Simulation summary

AgIn3P2Te2 (P-4m2); PBEsol; lowest q = 0 optical phonon frequency ν_opt (minus sign if imaginary): 26.75 cm^-1
γ-TiCu (P4/nmm), +3% equibiaxial strain in (110); PBEsol; lowest q = 0 optical phonon frequency ν_opt (minus sign if imaginary): 153.8 cm^-1
AuPO4 (I-4); PBEsol; lowest q = 0 optical phonon frequency ν_opt (minus sign if imaginary): 179.6 cm^-1; ⟨ε∞⟩: 5.099; c-axis κ_lat at 300 K: 6.746 W/mK; isotropically averaged refractive index n(λ → ∞): 2.258
Rb2AsBr5 (I4mm); r2SCAN; lowest q = 0 optical phonon frequency ν_opt (minus sign if imaginary): 21.06 cm^-1; ⟨ε∞⟩: 3.265; isotropically averaged refractive index n(λ → ∞): 1.807; optical anisotropy Δn (ne − no): -0.200
Co2PdAl3 (P4/mmm); MACE-MPA-0 (machine-learned potential); lowest q = 0 optical phonon frequency ν_opt (minus sign if imaginary): 99.45 cm^-1
ordered Ta5Mo0.5W0.5 (C2/m), under biaxial strain of +1.5% in the (001) plane, other dimensions fixed; PET-MAD-S 1.6 (machine-learned potential); lowest q = 0 optical phonon frequency ν_opt (minus sign if imaginary): 70.75 cm^-1
RbCrSe2 (I-4m2); r2SCAN; lowest q = 0 optical phonon frequency ν_opt (minus sign if imaginary): 73.97 cm^-1
Sr2AgAuO4 (C2/m), +1% equibiaxial strain in (100); PBEsol; lowest q = 0 optical phonon frequency ν_opt (minus sign if imaginary): 59.56 cm^-1
PbSn3Te4 (Cmmm); PBEsol (remark: doubtful: differences from other cells or methods may come from unequal k-meshes, smearings or other settings); lowest q = 0 optical phonon frequency ν_opt (minus sign if imaginary): 20.37 cm^-1
YClBr2 (C2/m); r²SCAN+D3(BJ); lowest q = 0 optical phonon frequency ν_opt (minus sign if imaginary): 42.28 cm^-1
CdZnSi2SbP3 (P1), at 8 GPa; MACE-MPA-0 (machine-learned potential); lowest q = 0 optical phonon frequency ν_opt (minus sign if imaginary): 48.08 cm^-1
A15 Ta3Au; PET-OMat-S (machine-learned potential); lowest q = 0 optical phonon frequency ν_opt (minus sign if imaginary): 60.55 cm^-1
HfZrGe2O8 (I-4m2), -0.8% equibiaxial strain in (100); r2SCAN; lowest q = 0 optical phonon frequency ν_opt (minus sign if imaginary): 100.7 cm^-1; Tr(κL)/3 at 300 K: 12.58 W/mK; phonon thermal conductivity perpendicular to the c-axis at 300 K: 12.03 W/mK; c-axis κ_lat at 300 K: 13.67 W/mK; mean κ_lat of the monoisotopic crystal at T = 300 K: 12.69 W/mK
Sn3S4Te2 (P3m1); rVV10; lowest q = 0 optical phonon frequency ν_opt (minus sign if imaginary): 17.35 cm^-1
InGaSe2I2 (Cm), +0.75% equibiaxial strain in (010); rVV10; lowest q = 0 optical phonon frequency ν_opt (minus sign if imaginary): 28.50 cm^-1
Ag2GeTeO6 (R3), on the lattice of Ag2SiTeO6; MACE-MPA-0 (machine-learned potential); lowest q = 0 optical phonon frequency ν_opt (minus sign if imaginary): 79.06 cm^-1
Zr3N2 (R-3m), constrained to the Ti3N2 lattice; r2SCAN; lowest q = 0 optical phonon frequency ν_opt (minus sign if imaginary): 161.7 cm^-1
Ag2SbAlTe4 (I-4); BEEF-vdW; lowest q = 0 optical phonon frequency ν_opt (minus sign if imaginary): 19.18 cm^-1
SnI2 (P3m1), constrained to the PbI2 lattice; r²SCAN+rVV10; lowest q = 0 optical phonon frequency ν_opt (minus sign if imaginary): 12.56 cm^-1
TaMnIrAl (F-43m), [111] axis strained uniaxially by +0.75%; MACE-MPA-0 (machine-learned potential); lowest q = 0 optical phonon frequency ν_opt (minus sign if imaginary): 148.1 cm^-1
TaNbV2C2 (P3m1); PBEsol; lowest q = 0 optical phonon frequency ν_opt (minus sign if imaginary): 72.11 cm^-1; basal-plane resistivity due to electron-phonon scattering at 300 K: 34.99 μΩ-cm; phonon-limited resistivity along the c axis at 300 K: 31.97 μΩ-cm; electron-phonon interaction constant lambda: 0.177; electronic MFP λe (T = 300 K): 8.886 nm
KScPo2 (P63/mmc); PET-MAD-S 1.6 (machine-learned potential); lowest q = 0 optical phonon frequency ν_opt (minus sign if imaginary): 25.49 cm^-1
L12 TiPd3 (Pm-3m); WC; lowest q = 0 optical phonon frequency ν_opt (minus sign if imaginary): 153.6 cm^-1
MgZr3 (P-6m2); HISS+SOC; lowest q = 0 optical phonon frequency ν_opt (minus sign if imaginary): 59.39 cm^-1
Ca2HgI4 (R-3m); vdW-DF2; lowest q = 0 optical phonon frequency ν_opt (minus sign if imaginary): 14.71 cm^-1
Si2CGe (Fmm2), [001] axis strained uniaxially by -0.8%; MACE-MPA-0 (machine-learned potential); lowest q = 0 optical phonon frequency ν_opt (minus sign if imaginary): 139.3 cm^-1
Sn2MoS2Se4 (P-3m1); r²SCAN+rVV10; lowest q = 0 optical phonon frequency ν_opt (minus sign if imaginary): 19.39 cm^-1
Co2CuAl (I4/mmm); HSE06 (remark: doubtful: the cell isn't fully relaxed); lowest q = 0 optical phonon frequency ν_opt (minus sign if imaginary): -937.4 cm^-1
Ba2SrPbPt2O6 (Cm), +0.8% equibiaxial strain in (010); r2SCAN; lowest q = 0 optical phonon frequency ν_opt (minus sign if imaginary): 29.31 cm^-1
MnTe (P6_3mc), constrained to the CdTe lattice; r2SCAN; lowest q = 0 optical phonon frequency ν_opt (minus sign if imaginary): 42.11 cm^-1
LiHgBr3 (C2/m); PET-OMat-S+D3(BJ) (machine-learned potential); lowest q = 0 optical phonon frequency ν_opt (minus sign if imaginary): 13.75 cm^-1
ZrSi2 (Cmcm), -1% equibiaxial strain in (001); HSE06; lowest q = 0 optical phonon frequency ν_opt (minus sign if imaginary): 158.4 cm^-1